Simulation summary

PBEsol run on Sc7Te (space group Cmcm), Te-site Cl (Cl_Te), 1/4 substitution (remark: doubtful: it relaxed to a cell whose proportions differ from the given one's by over 8%) finished: D(E) averaged from about 0.4 eV below to about 0.4 eV above EF = 1.305 states/eV per atom
MACE-MPA-0 (machine-learned potential) run on Zr15C10N2O3 (space group P-1), far pair finished: E_int of the pair (< 0 for attraction) = -0.021 eV